## Ag1 Al1 Cd1 Te3 (space group I4̄2d), (1 0 6)-oriented surface
r2SCAN results
E_surf: 0.35 J/m^2

## Cu6 Fe2 Ge3 S12 Zn1 (space group I4̄), (1 1 6)-oriented surface
r2SCAN results
remark: may be polar
E_surf: 0.54 J/m^2

## N2 S1 Sc3 (space group P6₃/mmc), (101̄1)-oriented surface
r2SCAN+rVV10 results
E_surf: 1.85 J/m^2

## Ga4 La1 Rh1 (space group Cmcm), (1 3 0)-oriented surface
r2SCAN results
E_surf: 1.09 J/m^2

## As1 F1 Sr1 Zn1 (space group P4/nmm), (1 0 2)-oriented surface
r2SCAN+rVV10 results
E_surf: 0.69 J/m^2

## C1 Mo2 Pr1 Si2 (space group P4/mmm), (1 1 2)-oriented surface
r2SCAN results
E_surf: 1.81 J/m^2

## F2 K1 Mg2 Na1 O10 Si4 (space group C2/m), (0 0 1)-oriented surface
PBEsol results
E_surf: 0.17 J/m^2

## Ag1 Te1 Y2 (space group R3̄m), (101̄4)-oriented surface
r2SCAN results
E_surf: 0.66 J/m^2

## Pd2 W1 (space group Immm), (0 1 3)-oriented surface
PBEsol results
E_surf: 2.57 J/m^2

## Ca3Bi2O (space group Cmcm), (150) surface
r2SCAN+rVV10 results
E_surf: 0.63 J/m^2

## Na2 Pt1 Se2 (space group Cmc2₁), (0 2 3)-oriented surface
r2SCAN+rVV10 results
remark: may be polar
E_surf: 0.70 J/m^2

## Cd1 Hg1 Mg2 Se4 (space group I4̄2m), (0 0 1)-oriented surface
r2SCAN results
E_surf: 0.56 J/m^2

## Nb3Al2N (space group P4132), (310) surface
r2SCAN results
E_surf: 2.34 J/m^2

## Mg2Hg (space group Pnma), (101) surface
r2SCAN+rVV10 results
E_surf: 0.89 J/m^2

## Al1 B1 S4 Zn1 (space group I4̄), (1 0 2)-oriented surface
r2SCAN+rVV10 results
E_surf: 0.75 J/m^2

## Ag2Ga2Te3S (space group C2), (101) surface
r2SCAN results
E_surf: 0.30 J/m^2

## Ca1 O3 Sr2 (space group Fddd), (1 0 3)-oriented surface
r2SCAN results
E_surf: 0.65 J/m^2

## Ag4 S1 Se5 (space group Pmmn), (1 0 1)-oriented surface
r2SCAN results
E_surf: 0.25 J/m^2

## Ga1 Li1 Se6 Sn2 (space group Cc), (1 1 0)-oriented surface
r2SCAN results
remark: perhaps lowered by a distortion
E_surf: 0.20 J/m^2

## CuSnON (space group Pmc21), (110) surface
r2SCAN results
E_surf: 0.63 J/m^2

## Mg2 S3 Zn1 (space group Cc), (1 0 1)-oriented surface
r2SCAN+rVV10 results
E_surf: 0.74 J/m^2

## Ca8 N5 (space group F4̄3m), (1 1 1)-oriented surface
r2SCAN results
E_surf: 0.82 J/m^2

## Ge2 In1 Ni3 (space group P6/mmm), (101̄0)-oriented surface, spin polarization neglected
r2SCAN results
E_surf: 1.33 J/m^2

## Ag1 Cd7 (space group P6̄m2), (101̄0)-oriented surface
PBEsol results
E_surf: 0.61 J/m^2